Computed values

| compound | system | functional | remark | reaction energy relative to isolated adsorbed species, without coadsorbate interactions [eV] |
|---|---|---|---|---|
| the reaction MoO2(HCl)(NH)* → MoO2(NH)* + HCl* on Mo/N-terminated β-Mo2N(001) | - | r²SCAN+rVV10//rev-vdW-DF2 | this method puts whole depositions too far uphill | -0.10 |
| CHCHNH2_ads → CHCHNH_ads + H_ads on silicon-terminated NiSi2(111) | - | RPBE//rev-vdW-DF2 | not checked against measurements | -0.31 |
| dissociation of adsorbed CH2C(O)NC into adsorbed CHC(O)NC and H on Ru(10-15) | - | RPBE//rev-vdW-DF2 | not checked against measurements | 0.52 |
| reaction Ir(MeCp)(cod)* → Ir(cyclo[C(CH2)CHCHCHCH])(cod)* + H* on Ir(111) | cod: 1,5-cyclooctadiene | r²SCAN+rVV10//rev-vdW-DF2 | this method puts whole depositions too far uphill | -3.22 |